First-principles data

| crystal | case | functional | remark | result |
|---|---|---|---|---|
| H-terminated Al₀.₂₅Ga₀.₇₅N(0001) apart from the reaction site | reaction NH3(g) + CH3* → NH2* + CH4(g) (exchange with a surface group; the molecule's H atom bonds to the surface group's C atom, and the rest of the molecule stays on the surface) at a surface Ga atom, 0.75 ML H coverage, H on an adjacent Ga, 1.04 nm² surface cell | HSE06-D3(BJ)//r²SCAN+rVV10 | not checked against measurements; one random arrangement of the alloy | ΔE‡ (from the adsorbed state) 1.63 eV; TS energy vs. separated reactants -0.44 eV; E_a,rev (from adsorbed products) 0.21 eV |
| amorphous HfO2 with 6.7 F per nm² | etch step *HfF4 + *O + HF(g) + HF(g) → *HfF4-F + *O-H + HF(g) (HF splitting its H-F bond over HfF4 and O, with a second HF as the proton's relay), at a site where one Hf atom starts bonded to O at 1.96, O at 2.03, O at 2.03, F at 2.16, F at 2.18, F at 2.25, F at 2.43 Å, 1.19 nm² cell | rev-vdW-DF2//r²SCAN+rVV10 | not checked against measurements; a barrierless path may exist; a higher saddle may lie on the way; one patch of a glass that a learned potential made; one site of one small amorphous model; the saddle covers only a later part of the step; the saddle may be that of another motion; the surface is metastable, as it has a lower form | ΔE‡ relative to the initial state 0.53 eV; E_TS relative to the separated reactants -1.44 eV |
| H-terminated 4H-SiC(0001̄) with bilayer steps | reaction SiH2(g) + H* → SiH3* (insertion in a surface bond) at a surface Si atom at a step's edge, 2.62 nm² supercell | r²SCAN+rVV10 | not checked against measurements | ΔE‡ (from the adsorbed state) 0.18 eV; ΔE‡_rev 1.60 eV |
| α-cristobalite SiO₂(101) surface with 2.4 trimethylsiloxy groups/nm² and 2.4 OH/nm² | etch step (*O)Si(CH3)3 + HBr(g) → (*O)SiBr(CH3)2 + CH4(g) (HBr replacing CH3), 1.63 nm² supercell | RPBE//r²SCAN+rVV10 | r2SCAN+rVV10 missed its lab check on barriers | barrier height measured from the adsorbed state 0.91 eV; E_TS relative to the separated reactants 1.44 eV; reverse activation barrier relative to the adsorbed products 2.23 eV; E_a,overall (largest rise from any state to a later one, incl. desorption) 1.44 eV |
| Si₀.₅Ge₀.₅(100) (2×1) reconstruction with one H on each atom of the dimers | etch step (*Ge)2(*SiH)GeH + HF(g) + HF(g) → (*Ge)2(*SiH)GeF + HF(g) + H2(g) (HF replacing H, with a second HF as the proton's relay), 1.22 nm² supercell | HSE06-D3(BJ)//r²SCAN+rVV10 | r2SCAN+rVV10 missed its lab check on barriers; one random arrangement of the alloy | barrier height measured from the adsorbed state 1.21 eV; E_TS relative to the separated reactants 0.72 eV; backward barrier from an intermediate 1.49 eV |
| otherwise bare Si(001)-(2×1) | reaction GeH2* → GeH* + H* (decomposition of an adsorbed fragment; the group's H moves to a surface Si atom that is two bonds from its site) bridging the two atoms of one dimer (Si and Si), 2.36 nm² supercell | rev-vdW-DF2//r²SCAN+rVV10 | r2SCAN+rVV10 missed its lab check on barriers; the path was followed in a higher electronic state | E_act 0.69 eV; ΔE‡_rev 1.02 eV |
| O-Mo(NMe2)3* on amorphous Al₂O₃ (7.2 OH nm⁻²) formed from Mo(NMe2)4 and O-H* by HNMe2 elimination | reaction Mo(NMe2)3* + H2 → MoH(NMe2)2* + HNMe2, surface cell area 1.11 nm² | ωB97M-V//r²SCAN+rVV10 | not checked against measurements; a spin crossing wasn't calculated; a structure isn't fully relaxed; its electronic state is in doubt; one patch of a glass that a learned potential made; the path was followed in a higher electronic state; the precursor's own reaction is doubtful; the slab has a lower form | barrier height measured from the adsorbed state 0.96 eV |
| β-Si3N4(0001) with 6.0 NH2 and 6.0 NH per nm² | reaction N-SiH2I* + NH3 → N-SiH2(NH2)* + HI (co-reactant's ligand exchange; following N-H* + SiH2I2 → N-SiH2I* + HI; the grafted Si is bonded to one NH of the surface), 1.50 nm² cell | ωB97M-V//r²SCAN+rVV10 with a CCSD(T) cluster correction | r2SCAN+rVV10 missed its lab check on barriers | ΔE‡ (from the adsorbed state) 0.45 eV; TS energy vs. separated reactants 0.15 eV; E_a,rev (from adsorbed products) 0.57 eV; E_a,overall incl. desorption (largest energy increase from any state to a later one) 0.85 eV |
| Ge(111) with one Cl on each top Ge atom | etch step Cl2(g) → Cl (near the surface, with no covalent bond to it) + Cl (on its neighbour Ge), with the surface's Ge-Ge parted (the first reaction of Cl2 near the Ge-Ge back bond of (*Ge)3GeCl), 1.25 nm² supercell | HSE06-D3(BJ)//r²SCAN+rVV10 | r2SCAN+rVV10 missed its lab check on barriers; another bond may react more easily; its electronic state is in doubt | barrier height measured from the adsorbed state 1.97 eV; E_TS relative to the separated reactants 1.79 eV; activation barrier in the reverse direction 0.20 eV; highest overall barrier between any state and a later state on the energy profile 1.97 eV |
| otherwise clean silicon(001)-2×1 with one tin atom in the nearest like top site not bonded to the site | reaction Cl* + H* → HCl(g) (recombinative desorption) at the two atoms of one dimer (Si-Cl and Si-H), 2.36 nm² supercell | HSE06-D3(BJ)//r²SCAN+rVV10 | r2SCAN+rVV10 missed its lab check on barriers; no saddle was found | E_act 2.81 eV |
| amorphous hydrogenated silicon carbonitride (a-SiCN:H) containing 21 at.% hydrogen (Si₄₆N₃₂C₂₆H₂₈ model) | reaction Si-N + NH3 → Si-NH2 + H-N of one molecule with one Si-N bond, attack at Si bearing 2 N and 2 C, one 1.86 Å bond chosen as representative, leaving N attached to 3 Si with its other bonds 117° and 128° from it | r²SCAN on r²SCAN+rVV10 geometries | barely checked against measurements; the glass is a bond-switching model; other bonds change too; this glass's gap and easiest reactions may be those of defects; probably about 0.2 eV too low, to judge by coupled cluster on molecules; a higher saddle may lie on the way | reaction barrier measured from the molecule's most stable state beside the bond 3.15 eV |
| W(110) (clean surface) | reaction SiMe2(nOct)(NMe2) → SiMe2(nOct)* + NMe2* (SiMe2(nOct)(NMe2) = (dimethylamino)dimethyl(octyl)silane), surface cell area 1.48 nm² | r²SCAN+rVV10 | this method missed its lab check on barriers; a lower path may exist; crowded by its periodic images | barrier height measured from the adsorbed state 0.69 eV; apparent activation energy relative to the separated reactants -1.57 eV |
| unmodified anatase TiO₂(101) | etch step *TiF2 + HF(g) → *TiF2-F + H (on 1 O) (HF splitting its H-F bond; once the site has reacted with 2 HF), 1.16 nm² supercell | r²SCAN+rVV10 | not checked against measurements; a lower path may exist | barrier height measured from the adsorbed state 0.54 eV; E_TS relative to the separated reactants -0.21 eV; activation barrier in the reverse direction 0.24 eV |
| GaN(0001), with three F for every four top Ga atoms | etch step *GaF2 + *N + HF(g) + HF(g) → *GaF2-F + *N-H + HF(g) (HF splitting its H-F bond over GaF2 and N, with a second HF as the proton's relay), 1.05 nm² supercell | ωB97M-V//r²SCAN+rVV10 | not checked against measurements; a barrierless path may exist; a higher saddle may lie on the way; the polar slab has an unscreened field; the saddle covers only a later part of the step | barrier height measured from the adsorbed state 2.32 eV; E_TS relative to the separated reactants -0.01 eV |
| bare cubic TaN(100), distorted | reaction MoO2Cl2 → MoOCl2* + O*, surface cell area 1.54 nm² | RPBE//r²SCAN+rVV10 | r2SCAN+rVV10 missed its lab check on barriers; a higher saddle may lie on the way; its electronic state is in doubt; other bonds change too; the ideal slab's distortion is peculiar to this cell; the saddle may be that of another motion | barrier height measured from the adsorbed state 1.08 eV; apparent activation energy relative to the separated reactants -2.95 eV |